First-principles data

(010)-oriented AgF4Sc surface [#14], 12.9 Å thick film by HSE06 => calculated band gap 4.43 eV
epsilon-O5PV [#9], Ge atom occupying a P lattice site (Ge_P), 1/4 substitution by PBEsol => net spin moment of the cell 1 μB, largest spin moment on one atom 0.092 μB
(001)-oriented N3YZr2 surface [#139], 20.9 Å thick film by PBEsol => surface energy 1.71 J/m²
NiSb3Zr5 [#193], Co atom occupying a Ni lattice site (Co_Ni), 16.7% Co-doped by MGGAC => density of states within about 0.4 eV of the Fermi level 0.640 states/eV per atom